Simulation summary

formula  symmetry  system  functional  result
B-Ta₂O₅  -  erbium dopant on a tantalum site  DD-RSH-CAM  distance from the Er atom to its nearest neighbour, O (charge 0) 2.08 Å; displacement of the Er atom from the lattice site (charge 0) 0.34 Å; distance from the Er atom to its nearest neighbour, O (charge -1) 2.11 Å; displacement of the Er atom from the lattice site (charge -1) 0.18 Å; distance from the Er atom to its nearest neighbour, O (charge -2) 2.09 Å; displacement of the Er atom from the lattice site (charge -2) 0.10 Å
HfO2  Pca21  Er on Hf's site  HSE06  distance from the Er atom to its nearest neighbour, O (charge +1) 2.11 Å; displacement of the Er atom from the lattice site (charge +1) 0.25 Å; distance from the Er atom to its nearest neighbour, O (charge -1) 2.15 Å; displacement of the Er atom from the lattice site (charge -1) 0.04 Å